K1 Te2 Tl1 (space group #140) by DFT-LDA -> calculated gap between filled and empty levels 0.027 eV
Mg2Pd5Al (space group Pbam), (100) surface, 8.1 Å film by DFT (PBEsol) -> calculated band gap 0.0 eV
MgCu2Se2 (space group R-3m), (11-20) surface, 3.9 Å film by r2SCAN+D3(BJ)-ATM -> ionization potential 5.2 eV
Ag3 Ti1 Zn12 (space group #123), substitutional gold on the silver site (site 1 of 2), site fraction 1/6 by r2SCAN+SOC (remark: doubtful: it includes the strain energy of another functional's geometry) -> substitution energy -0.5 eV